First-principles data

At the optB88-vdW//rev-vdW-DF2 level, CHCHNH2(ads) → CHCHNH(ads) + H(ads) on Si-terminated NiSi2(111) (remark: the same calculation in rev-vdW-DF2 missed its lab check) shows a reaction barrier measured from the adsorbed reactant of 0.76 eV.

According to r2SCAN + a Boltzmann size-effect model, Li2MgIn in Fm-3m (J ∥ [1-10] on (110), single crystal, Fuchs-Sondheimer-type diffuse surfaces with p = 0) (remark: not checked against measurements; its bulk resistivity comes from a calculation that missed its lab check) has a line resistivity at 295 K (5 nm CD, aspect ratio 1) of 33.2 uOhm cm, a line resistivity at 295 K (10 nm CD, aspect ratio 1) of 20.8 uOhm cm and a line resistivity at 295 K (20 nm CD, aspect ratio 1) of 14.5 uOhm cm.

According to TASK on r2SCAN geometries, the β polymorph of Ga2O3 (C2/m) with 9.5×10²⁰ zirconium atoms per cm³ in place of 2.5% of its gallium atoms (periodically repeated neutral dopants, site with 6 O neighbors, r2SCAN lattice constants of the pristine host, no SOC) (remark: the same calculation in HSE06 missed its lab check) has a band-filling shift of the absorption edge for as many electrons in the rigid bands of the dopant-free host of 0.982 eV, a m*_opt (undoped host, rigid bands, same electron concentration) of 0.438 m_0 and an unscreened plasmon energy of the undoped host at matched electron density in the rigid-band approximation (RBA) of 1.73 eV.

At the RPBE-D3//r2SCAN+rVV10 level, Hf(MeCp)2Me(OMe) adsorbed on α-cristobalite SiO2(101) with 4.9 single silanols per nm² (adsorbed as the whole molecule, 0.61 per square nanometre) (remark: the same calculation in r2SCAN+rVV10 missed its lab check) shows an E_ads (negative for stable adsorption) of -1.04 eV.

According to r2SCAN+rVV10//rev-vdW-DF2, the Langmuir–Hinshelwood reaction NH2* + O* → NH* + OH* on the Si termination of PtSi(011) (axis convention b < a < c) (remark: the same calculation in rev-vdW-DF2 missed its lab check; the surface itself rearranges) has an activation energy relative to the separately adsorbed reactants of 0.51 eV.

According to RPBE + Boltzmann transport with electron-phonon scattering, L12 LaTl3 (remark: the same calculation in r2SCAN missed its lab check) has an electron-phonon resistivity ρe-ph at T = 295 K of 25.2 uOhm cm and a phonon-limited electron mean free path at 295 K, calculated as ρλ divided by the phonon-limited resistivity of 5.41 nm.

According to r2SCAN meta-GGA, Ca2Hg in Pnma (lattice parameters b < a < c) has a lattice constant a of 7.745 angstrom, a unit cell dimension b of 4.903 angstrom and a c lattice constant of 9.869 angstrom.

According to r2SCAN+rVV10, tetragonal (P42/nmc) Hf0.5Zr0.5O2 with Gd on 6.25% of the cation sites and compensating vacancies on 1.56% of the O sites (clamped to the polar phase's (111) plane at +3% biaxial strain, in its own lowest orientation, one quasi-random Hf15Zr15Gd2O63 cell) (remark: not checked against measurements; the tetragonal cell is distorted, and is tetragonal only on average) has a min(apc, bpc, cpc) of 5.140 angstrom, a median of the three pseudocubic lattice parameters of 5.176 angstrom and a largest pseudocubic lattice parameter of 5.222 angstrom.

At the ωB97X-D3(BJ) level, an intermediate in the gas-phase ligand-exchange reaction ZrF4 + Al(C2H5)3 → Zr(C2H5)F3 + Al(C2H5)2F (on the singlet surface, new bonds made with the old ones still present) shows a relative entropy at 298 K and 1 bar (vs. separated reactants) of -185.2 J/(mol K), an internuclear distance R(Zr–Al) of the additional bond between the two reactant fragments of 2.70 angstrom, an order of the additional zirconium-aluminum bond between the two reacting species from Mayer analysis of 0.16, an internuclear distance R(Zr–C) of the additional bond between the two reactant fragments of 2.61 angstrom, an order of the additional zirconium-carbon bond between the two reacting species from Mayer analysis of 0.33 and a total Hirshfeld charge of the reactant 1 fragment of -0.21 e.

At the HSE06 on r2SCAN geometries level, a Ga atom (bonded to 4 O at 1.85 to 1.94 Å) in amorphous indium gallium zinc oxide with an atomic ratio of In:Ga:Zn = 1:1:2 (quenched structure 1, no defects) (remark: such values missed their lab check; a learned potential made the glass) shows a ⁷¹Ga C_Q of 15.8 MHz.

According to r2SCAN+rVV10, anatase TiO2:Zr (1 Zr_Ti per 8 f.u.) (pseudomorphic (001) layer, equibiaxial strain -2%, crystal symmetry P1) (remark: not checked against measurements) has an oxygen character of the valence-band-edge states of 0.97 and a proportion of the conduction band edge derived from titanium states of 0.97.

At the DFT (PBEsol) level, P_i migration in Si2N2O in Cmc21 (path: the lowest for long-range travel along one line, charge -1) (remark: not checked against measurements) shows a migration energy ΔEm of 1.20 eV, a migration volume (positive if pressure raises the barrier) of -4.2 Å^3, a strain derivative of the migration barrier for biaxial strain in the (001) plane (tensile positive) of 88 meV/% and a slope of the hopping barrier versus tensile strain for uniaxial loading along [100] of 31 meV/%.

At the r2SCAN meta-GGA level, slip by [001] on (110) in CoAl in Pm-3m shows a magnitude of the slip displacement vector of 2.823 angstrom.

According to LDA on r2SCAN+rVV10 geometries, a free-standing (101) film of 6 cation layers cut from tetragonal (P42/nmc) HfO2 (indexed on a 3.6 × 3.6 × 5.2 Å cell, bare, doped with 1 Al for Hf and 1 F for O per 45 Å² cell, dopants in the second cation layer) (remark: the same calculation in r2SCAN+rVV10 missed its lab check; the doped film is only metastable; the doped film is only metastable with the dopants in the middle) has a segregation energy relative to the film center (negative = favorable) of -0.018 eV per Al.

At the r2SCAN with a full core hole level, an O atom (neighbours In at 2.07 Å (which has 6 O), In at 2.24 Å (6 O), In at 2.25 Å (6 O), In at 2.28 Å (6 O)) in amorphous In2O3 (defect-free, quenched sample 4, 1 eV broadening, energy scale calibrated to ZnO's measured peak) (remark: such values missed their lab check; a learned potential made the glass) shows a rising-edge energy at 0.25 Mb in the O K-edge absorption spectrum of 531.28 eV, an O K-edge XAS centroid (528–548 eV) of 538.23 eV, an E_peak (O K-edge XAS, peak 1 of 3) of 533.5 eV, a position of the 2nd of 3 oxygen K-edge absorption peaks of 537.7 eV and an O K-edge XANES peak position (peak 3 of 3) of 545.0 eV.

According to ωB97M-V/SMD//B3LYP-D4, the second intermediate in the aqueous cleavage of the Ge-N bond of Ge(OH)3-NHGe(OH)3 (a cluster model of the oxidised surface of a nitride of Ge) by F⁻ (3 further explicit waters, etchant at 1 mol/L, associative path; at this point: adduct) has a WBI of the Ge–N bond to the leaving group of 0.47, an intrinsic atomic orbital (IAO) charge on the Ge center of 1.74 e, an IAO charge on the leaving N of -0.90 e and a WBI(Ge–F, new bond) of 0.49.

At the HSE06+rVV10 on r2SCAN+rVV10 geometries level, single Bi atom on free-standing ML 1T-ZrS2 with a top-bottom S vacancy pair at the shortest possible separation (as-landed position, N_sheet = 46 with PBC) (remark: the spin state depends on the k-mesh) shows a highest occupied eigenvalue aligned to the electrostatic vacuum potential on the atom's side of -5.36 eV and a lowest unoccupied molecular orbital (LUMO) energy with respect to the vacuum on the atom's side of the sheet of -5.01 eV.

According to r2SCAN meta-GGA, a nearest-neighbor Cl_O–O_i pair in alpha-Al2O3 (charge +1, C1 symmetry, local vibrational mode: the only one, mainly a stretch of O-O) (remark: its lab check passed, but had no case like this; the structure may be metastable in r2SCAN) has a harmonic wavenumber of 1142 cm-1, a harmonic LVM frequency with the defect's ¹⁶O replaced by ¹⁸O of 1111 cm-1 and a harmonic vibrational frequency with one ¹⁶O atom 1.42 Å from the defect's O replaced by ¹⁸O of 1113 cm-1.

At the ωB97M-V/SMD//B3LYP-D4 with no outer waters level, the aqueous conversion of [Ti(C4H6NO4)(OH)3(H2O)] (distorted octahedral, singlet, ligand bound by 1 amine N and 1 carboxyl O, protonated at carboxyl O) to [Ti(C4H5NO4)(OH)2(H2O)] (octahedral, singlet, ligand bound by 1 amine N and 2 carboxyl O) (balanced by liquid water; ligand, in any protonation state: L-aspartate) (remark: not checked against measurements) shows a standard free energy change ΔG° at 25 °C of -17.4 kJ/mol.

At the r2SCAN+rVV10 level, PH3 adsorbed on hydroxylated wurtzite ZnO(10-10), with 3.0 terminal OH, 3.0 bridging OH and 3.0 H2O per nm² (coverage 0.75 per nm², intact) shows a sum of the net atomic Bader charges over the adsorbate of 0.03 e and a vacuum-level change caused by the adsorbate of -0.13 eV.

According to r2SCAN+rVV10, oxygen-deficient monoclinic ZrO2 (P21/c) with La at a cation fraction of 6.25%, compensating vacancies at 1.56% of the oxygen positions and plane-by-plane dopant filling of contiguous cation planes normal to the polar cell's b axis (σ = 0, Zr30La2O63 supercell) has an effective coordination of La atoms of 6.4, an average bond length of La of 2.380 angstrom, an effective coordination of Zr atoms of 6.6, an average bond length of Zr of 2.141 angstrom, an effective coordination of O atoms of 3.3 and an average bond length of O of 2.147 angstrom.

According to HSE06 (relaxed in HSE06), hydrogen interstitial defect in amorphous In-Ga-Zn oxide of metal composition In:Ga:Zn = 3:2:1 (mean value over the sites) (remark: a learned potential made the glass; not checked against measurements; in r2SCAN it would probably ionise first at some sites) has a lowest barrier for a single H hop between metal atoms, charge state -1 of 0.78 eV.

According to r2SCAN ΔSCF, an In atom (neighbours O at 2.10, 2.14, 2.16, 2.18, 2.19 and 2.27 Å; nearest metal Ga at 3.10 Å; 3.06 Å from the defect) at interstitial H (charge +1; as a hydroxyl; nearest metals Ga at 2.4 Å, Ga at 2.5 Å, In at 2.6 Å, In at 2.9 Å and In at 3.1 Å) in amorphous In-Ga oxide (In:Ga = 1:2) (remark: not checked against measurements; a learned potential made the glass; without the cell's charged background, about 0.2 eV higher per unit of positive charge) has an In 3d chemical shift in binding energy, referenced to the average of all In sites in the defect-free film of -0.14 eV.

At the r2SCAN+rVV10 level, BuSH adsorbed on Ru(0001), with a full layer of H in fcc hollows (coverage 0.99 per nm², intact) shows a shortest nonbonded S···Ru distance between adsorbate S and surface Ru of 3.35 angstrom.

At the r2SCAN meta-GGA level, a nearest-neighbor Ge_Si–V_N pair in β-Si3N4 (charge +1, on the N site with 3 Si at 1.73 to 1.74 Å, atom: Si with 3 N at 1.72 to 1.75 Å, 1.7 Å from the defect) (remark: the vacancy's electrons may be shared out unevenly) shows a ground-state Bader charge of Si of 2.51 e and a Bader charge difference Δq of Si (defective minus pristine crystal) of -0.60 e.

According to RPBE//r2SCAN+rVV10, the etch step *NbBr2 + *Br → NbBr3(g) (the Nb is an adatom, and takes Br from the terrace) on Nb(110) with 3.3×10¹⁴ cm⁻² Br adsorbed on the terrace (1.23 nm² supercell) (remark: not checked against measurements) has an E_act of 0.40 eV and a backward barrier from the adsorbed product state of 0.18 eV.

At the ωB97M-V//ωB97X-D3(BJ) level, the gas-phase dissociation In(CH2SiMe3)Cl2 → InCl2 + CH2SiMe3 (remark: not checked against measurements) shows a bond dissociation energy at 0 K of 2.80 eV.

At the r2SCAN on r2SCAN+rVV10 geometries level, one Ar atom in glassy Al2SiO5 (guest in the most stable position of one cell, its centre 2.91 Å from the nearest atom of the empty glass, nearest guest–host pair Ar–O at 3.00 Å) (remark: not checked against measurements; a learned potential made the glass; bonds of the glass change) shows a solution energy E_sol (gas-phase reference, negative = bound) of 0.02 eV.

At the r2SCAN meta-GGA level, an O atom (bonded to 3 In and 1 Ga; 3.17 Å from the defect) at interstitial H (charge +1; as a hydroxyl; nearest metals Ga at 2.4 Å, Zn at 2.8 Å, In at 2.8 Å, In at 3.4 Å and In at 3.5 Å) in amorphous indium gallium zinc oxide with an atomic ratio of In:Ga:Zn = 2:3:1 (remark: such values missed their lab check; a learned potential made the glass) shows an oxygen-17 quadrupolar coupling C_Q of -2.64 MHz and a quadrupolar asymmetry parameter ηQ of 0.68.

According to r2SCAN meta-GGA, the 12 O atoms (those within 4 Å of the defect) at an O vacancy holding one H (charge +1; as H on metal; the missing O was bonded to 4 In; nearest metals In at 1.9 Å, In at 2.3 Å, In at 2.3 Å, In at 2.4 Å and In at 3.8 Å) in amorphous indium gallium zinc oxide with an atomic ratio of In:Ga:Zn = 5:1:6 (remark: not checked against measurements; a learned potential made the glass; without the cell's charged background, about 0.2 eV higher per unit of positive charge) has a mean initial-state ΔEB(O 1s) relative to the same atoms with no defect of 0.14 eV.

According to optB88-vdW//rev-vdW-DF2, Ti(NH3)Cl4/TiN(100) with mixed N/Ti termination (remark: the same calculation in rev-vdW-DF2 missed its lab check) has a reaction energy to form it from solid titanium and gaseous HCl, NH3 and H2 of -10.09 eV.

According to PBEsol on r2SCAN+rVV10 geometries, a free-standing (110) slab of polar orthorhombic (Pca21) Hf0.5Zr0.5O2 with 8 cation layers (polarization along the c axis, alternating Hf/Zr layers, coverage of 5 H2O per 37 Å² on each surface) (remark: the same calculation in r2SCAN+rVV10 missed its lab check) has a surface energy (mean of both faces, relative to the crystal and free H2O at 0 K) of -1.02 J m-2 and an adsorption energy per H2O relative to the bare film (negative if favorable) of -1.198 eV.